Simulation summary

- Zr6Ga2Al, film with its surfaces parallel to the (10-10) planes, about 13 Å thick, orientation given in the ordered crystal's axes, with zinc in place of the outermost gallium: DFT-LDA E_vac − EF 3.87 eV
- Ag3Te2 (101) (P-42_1m), 8.3 Å slab: DFT (PBEsol) average nearest-neighbor distance 2.709 Å, film thickness (nucleus to nucleus) 7.130 Å, shortest interatomic distance 2.687 Å